First-principles data

1. bare (111) surface of Cu2O, ordered monolayer of the thiol C11H22S (R-SH → RS* + H*, R = undec-10-enyl, H* on a surface anion): rev-vdW-DF2 (remark: not checked against measurements; a non-stoichiometric surface may be more stable; a small difference, which magnifies errors; at one density or more, the molecules pull a cation off the surface, and may etch it; at one density or more, includes a rearrangement of the surface) reaction energy ΔEr per molecule inserted into the monolayer (from 3.23 to 4.84 molecules/nm², negative if downhill) -2.3 eV
2. InGaZnO4 (P2/m), vacancy of Zn, with its cations ordered, net spin 1 μB at charge -1 and 0 μB at charge -2: r2SCAN meta-GGA (remark: one charge is never the lowest (negative U)) ΔQ (-1/-2) 1.01 amu^½ Å, largest single-atom relaxation between charge states -1 and -2 0.06 angstrom
3. alpha-quartz SiO2 (P3221, trigonal), C_Si center, charge -1, spin 1/2, about C1 symmetry, nucleus: O with 1 C at 1.36 Å and 1 Si at 1.63 Å, 1.36 Å from the atom with the most spin, the higher in isotropic coupling's size of 2 such: HSE06 hybrid DFT (remark: this charge is never the stable one) ¹⁷O A-tensor eigenvalue of smallest magnitude 10.1 MHz, intermediate-magnitude principal value of the ¹⁷O hyperfine tensor 11.0 MHz, ¹⁷O HFC principal value Aii (greatest in magnitude) -39.9 MHz, core-polarization contribution to the ¹⁷O isotropic hyperfine coupling constant 12.1 MHz
4. hydroxylated (-111) surface of monoclinic HfO2 with 2.3 terminal and 2.3 bridging OH groups per nm², surface Hf atom (bonded to 6 O, and to F of the adsorbate; 1.6 Å below the adsorbate-free surface's top heavy atom; one of 2 alike) beside intact adsorbed SiF4, surface coverage 0.76 nm⁻²: r²SCAN ΔSCF on r²SCAN+rVV10 geometries (remark: its lab check passed, but had no case like this; less sure for a transition metal in a compound) binding energy offset of the hafnium 4f7/2 photoemission peak from the substrate's own peak 0.32 eV, Hf 4f7/2 XPS shift due to initial-state effects, measured from the substrate's own peak 0.12 eV, ΔBE_final(Hf 4f7/2) vs. substrate peak 0.20 eV
5. OH⁻ attack in aqueous solution that breaks the Si–Si bond of SiH-Si below the dimer of a nine-atom Si(100) cluster passivated with hydrogen, 3 added explicit waters, c(etchant) = 1 mol/L, along the associative path: ωB97M-V/SMD//B3LYP-D4 (remark: this method missed its lab check) ΔGPC relative to isolated reactants (T = 25 °C) -66.0 kJ/mol
6. bare Ru(0001), reaction [C2H3O2]* + Ru(PhEt)(Et-chd) → [C2H3O2]Ru(PhEt)* + Et-chd (Ru(PhEt)(Et-chd) = (1-ethyl-1,4-cyclohexadiene)(ethylbenzene)ruthenium) at a full inhibitor layer of acetic acid (bound by AcOH → C2H3O2* + ½ H2; 7.6 per nm²), less one molecule per cell,, 1.57 nm² cell, gas at 10 Pa: transition-state theory on optB88-vdW//r²SCAN+rVV10 (remark: not checked against measurements; from a constrained structure, not a true saddle; with estimated vibrations) log10 of the net turnover frequency in s⁻¹ at 150 °C, neglecting competing reactions -23.1, log10 of the net turnover frequency in s⁻¹ at 250 °C, neglecting competing reactions -18.7, log10 of the net turnover frequency in s⁻¹ at 350 °C, neglecting competing reactions -15.7
7. SiO2 on Si0.75Ge0.25(001) pseudomorphic to Si, Si atom (bonded to 2 O at 1.64 to 1.65 Å and 2 Si at 2.36 Å; 5.6 Å from the defect's centre; 0.7 Å into the Si0.75Ge0.25 from the interface) at interstitial H (charge -1; 0.2 Å into the amorphous SiO2 from the interface) in a stack: HSE06 ΔSCF (remark: atoms' shifts narrowly missed their lab check; one small model of the interface; the alloy is an ordered stand-in; the frozen core made Si's shifts 12% too large in test molecules) XPS binding-energy shift of Si 2p from the same atom's defect-free value -0.33 eV
8. gaseous InCl3(py), name: trichloro(pyridine)indium: ωB97M-V//ωB97X-D3(BJ) C(2p) character of the attached electron's orbital at the anion's equilibrium geometry 73 %, N(2p) character of the attached electron's orbital at the anion's equilibrium geometry 23 %, RMS radius of the excess-electron orbital in the relaxed anion 2.0 angstrom